Computed values

zinc-blende Ge0.5Si0.5, carbon at an interstitial site (C_i) by r2SCAN => distance from the C atom to its nearest neighbour, Si (charge +1) 1.82 Å, distance from the C atom to its nearest neighbour, Si (charge 0) 1.77 Å, distance from the C atom to its nearest neighbour, Si (charge -1) 1.77 Å
hafnon (HfSiO4), carbon atom occupying an oxygen lattice site (C_O) by DD-RSH-CAM => distance from the C atom to its nearest neighbour, Si (charge -1) 1.75 Å, displacement of the C atom from the lattice site (charge -1) 0.05 Å, distance from the C atom to its nearest neighbour, Si (charge -2) 1.70 Å, displacement of the C atom from the lattice site (charge -2) 0.05 Å
β-MoSi2 (space group P6222), carbon atom occupying a silicon lattice site (C_Si) by HSE06 (remark: this charge state isn't settled) => distance from the C atom to its nearest neighbour, Si (charge 0) 1.96 Å, displacement of the C atom from the lattice site (charge 0) 0.85 Å, distance from the C atom to its nearest neighbour, Si (charge -2) 1.91 Å, displacement of the C atom from the lattice site (charge -2) 1.20 Å, distance from the C atom to its nearest neighbour, Si (charge -4) 1.82 Å, displacement of the C atom from the lattice site (charge -4) 1.51 Å